Cu(001)–rock salt-type CaO(110) interface by r2SCAN+rVV10 with HSE06 band edges → ΦBn 2.15 eV